Computed values

formula & space group & method & remark & maximum zone-center phonon frequency (no LO-TO splitting) [1/cm] \\
\hline
GaPdBaSi$_{2}$ & I4mm, tetragonal & HSE06 & without LO-TO splitting & 284 \\